## GeSiB5 (P2_1/c, monoclinic)
r2SCAN meta-GGA results
G-modulus: 144 GPa
E: 334 GPa

## Ge2S3 (P-31m)
r2SCAN meta-GGA results
G-modulus: 8 GPa
E: 20 GPa
experimental value: Ge2S3 (amorphous): shear modulus 10.46 GPa (glass, listed for glass transition range)

## ZrNiSn (Pnma, orthorhombic)
r2SCAN meta-GGA results
G-modulus: 56 GPa
E: 148 GPa
experimental value: ZrNiSn (half-Heusler, F-43m): shear modulus 75.1 GPa (isotropic polycrystal, printed as c44, RUS), Young's modulus 214 GPa (polycrystal, RUS)

## Au2Al3Si (Pn-3m, cubic)
r2SCAN meta-GGA results
G-modulus: 44 GPa
E: 117 GPa

## Cr2B (I4/mcm)
DFT (PBEsol) results
G-modulus: 200 GPa
E: 495 GPa

## CuInAsO3I (P-1, triclinic)
r²SCAN+rVV10 results
G-modulus: 13 GPa
E: 34 GPa

## HfGe (Cmcm, orthorhombic)
r2SCAN meta-GGA results
G-modulus: 66 GPa
E: 171 GPa

## TaW17MoS35 (Cm, monoclinic)
r²SCAN+rVV10 results
G-modulus: 43 GPa
E: 105 GPa

## GeAs (P-3m1, trigonal)
r2SCAN meta-GGA results
G-modulus: 40 GPa
E: 94 GPa

## K3Ba2TaO6 (C2/m)
r²SCAN+rVV10 results
G-modulus: 32 GPa
E: 83 GPa

## IrB (Cmcm, orthorhombic)
DFT (PBEsol) results
G-modulus: 84 GPa
E: 216 GPa

## Mo2MnC2 (Cmcm, orthorhombic)
r2SCAN meta-GGA results
G-modulus: 129 GPa
E: 334 GPa

## BaNiC2 (P4/nmm, tetragonal)
DFT (PBEsol) results
G-modulus: 23 GPa
E: 62 GPa

## SrB2O4 (P21/c)
r²SCAN+rVV10 results
G-modulus: 76 GPa
E: 189 GPa

## Th2SnO5 (P4/nmm, tetragonal)
r2SCAN meta-GGA results
G-modulus: 56 GPa
E: 137 GPa

## Cd2Sb3I (C2/c, monoclinic)
r²SCAN+rVV10 results
G-modulus: 16 GPa
E: 41 GPa

## HfNi12Zn3 (Im-3m)
r2SCAN meta-GGA results
G-modulus: 84 GPa
E: 221 GPa

## RaSmCdPSe2 (Cmcm)
r²SCAN+rVV10 results
G-modulus: 30 GPa
E: 75 GPa

## Sc5CN4 (I4/m, tetragonal)
r2SCAN meta-GGA results
G-modulus: 139 GPa
E: 338 GPa

## Y3AmGe3 (R3c, rhombohedral)
r2SCAN meta-GGA results
G-modulus: 38 GPa
E: 95 GPa

## HfSb2 (C2/m)
r²SCAN+rVV10 results
G-modulus: 39 GPa
E: 102 GPa

## Li2Co5O10 (C2/m)
r2SCAN meta-GGA results
G-modulus: 49 GPa
E: 125 GPa

## RaIn2Te4 (Cccm, orthorhombic)
r²SCAN+rVV10 results
G-modulus: 11 GPa
E: 28 GPa

## Hf5PbSnB8 (P3m1, trigonal)
r2SCAN meta-GGA results
G-modulus: 120 GPa
E: 280 GPa

## Hf4Ta4Si9P3S4 (P4mm, tetragonal)
r2SCAN meta-GGA results
G-modulus: 97 GPa
E: 239 GPa

## CeTi2O6 (C2/m, monoclinic)
r2SCAN meta-GGA results
G-modulus: 64 GPa
E: 169 GPa

## SiO2 (C2/m, monoclinic)
r2SCAN meta-GGA results
G-modulus: 19 GPa
E: 50 GPa
experimental value: SiO2 (amorphous, fused silica): Young's modulus 69 GPa (fiber); SiO2 (amorphous, silica glass): shear modulus 31.2 GPa

## Sr3Ge2O7 (I4/mmm, tetragonal)
r2SCAN meta-GGA results
G-modulus: 96 GPa
E: 237 GPa

## Al12Zr35N25 (C2/m, monoclinic)
DFT (PBEsol) results
G-modulus: 120 GPa
E: 297 GPa

## TlBa6TiRu4O18 (P-3m1)
r²SCAN+rVV10 results
G-modulus: 47 GPa
E: 116 GPa

## Ca4In7RhO16 (Pm, monoclinic)
r2SCAN meta-GGA results
G-modulus: 73 GPa
E: 189 GPa

## Ca2MnSnO6 (P21/c)
r²SCAN+U results
G-modulus: 98 GPa
E: 248 GPa